With r²SCAN shifted to the HSE06 gap, we obtain for CsH2PO4 in P21/m a refractive index in the long-wavelength limit of 1.54, an electronic dielectric constant of 2.37, a n(589 nm) of 1.55, a Δn(λ → ∞) of 0.026, a birefringence (λ = 589 nm) of 0.026 and a reciprocal dispersive power of 81. Experimentally, it has a refractive index of 1.524 (at 589 nm, greatest principal value, optical microscopy). Calculations on melilite-type Eu2MgSi2O7 with r²SCAN shifted to the HSE06 gap yield a refractive index in the long-wavelength limit of 1.73, an electronic dielectric constant of 2.99, a n(589 nm) of 1.80, a Δn(λ → ∞) of 0.010, a birefringence (λ = 589 nm) of 0.004 and a direct absorption edge (α = 1 μm⁻¹) of 2.31 eV.